{"formula": "CaFe2O4-type BaHo2O4", "case": "(001) surface", "xc": "r2SCAN+rVV10", "remark": "4f levels left out", "electron affinity (semilocal DFT) [eV]": 1.35, "IE (semilocal DFT) [eV]": 5.12}
{"formula": "tetragonal Bi3O2Se3", "sg": "I4/mmm", "case": "(001) surface", "xc": "r2SCAN+rVV10", "electron affinity (semilocal DFT) [eV]": 4.48, "IE (semilocal DFT) [eV]": 5.07}
{"formula": "orthorhombic strontium zinc oxide (SrZnO2)", "sg": "Pnma", "case": "(101) surface", "xc": "r2SCAN+rVV10", "electron affinity (semilocal DFT) [eV]": 1.69, "IE (semilocal DFT) [eV]": 4.46}
{"formula": "zinc-blende Ge0.5Si0.5", "sg": "F-43m", "case": "(110) surface", "xc": "r2SCAN+rVV10", "electron affinity (semilocal DFT) [eV]": 4.30, "IE (semilocal DFT) [eV]": 5.02}
{"formula": "Rb2WO4", "sg": "C2/m", "case": "(001) surface", "xc": "r2SCAN+rVV10", "remark": "about 1.8 eV less on a face of like energy", "electron affinity (semilocal DFT) [eV]": 1.56, "IE (semilocal DFT) [eV]": 6.79}
{"formula": "chalcopyrite magnesium germanium phosphide", "case": "(110) surface", "xc": "r2SCAN+rVV10", "electron affinity (semilocal DFT) [eV]": 3.93, "IE (semilocal DFT) [eV]": 5.51}
{"formula": "rhombohedral CdAlBiTe", "sg": "R3m", "case": "(11-20) surface", "xc": "r2SCAN+rVV10", "electron affinity (semilocal DFT) [eV]": 4.12, "IE (semilocal DFT) [eV]": 4.78}
{"formula": "rhombohedral MgC2Se2O6F6", "sg": "R-3", "case": "(0001) surface", "xc": "r2SCAN+rVV10", "electron affinity (semilocal DFT) [eV]": 2.45, "IE (semilocal DFT) [eV]": 7.55}
{"formula": "monoclinic Pb3TeO6", "sg": "C2/m", "case": "(111) surface", "xc": "r2SCAN+rVV10", "remark": "a learned potential puts a cut that couldn't be used 0.10 J/m² lower", "electron affinity (semilocal DFT) [eV]": 3.21, "IE (semilocal DFT) [eV]": 5.41}
{"formula": "monoclinic Ga2Sn2O7", "sg": "P21/c", "case": "(120) surface", "xc": "r2SCAN+rVV10", "electron affinity (semilocal DFT) [eV]": 5.56, "IE (semilocal DFT) [eV]": 7.70}
{"formula": "monoclinic DyBr2Cl", "sg": "C2/m", "case": "(001) surface", "xc": "r2SCAN+rVV10", "remark": "4f levels left out", "electron affinity (semilocal DFT) [eV]": 3.48, "IE (semilocal DFT) [eV]": 7.70}
{"formula": "monoclinic Hg3W2O9", "sg": "P21/m", "case": "(001) surface", "xc": "r²SCAN", "electron affinity (semilocal DFT) [eV]": 4.07, "IE (semilocal DFT) [eV]": 6.47}